[r2SCAN+rVV10] O-covered cubic TaN(100) at a coverage of 7.8 O atoms/nm², starting from the clean surface, lateral cell area of 0.77 nm² (remark: a rebuilt layer, which a real surface needn't reach; from a provisional projection; r2SCAN+rVV10's magnetism here may be an artefact; the starting surface has a lower form): avg. ICOHP(Ta–N) before modification (intact back bonds, lifted surface Ta bound to 4 added O) = -3.91 eV, ICOHP_avg of retained Ta–N back bonds following the modification step (lifted surface Ta coordinated by 4 introduced O) = -7.92 eV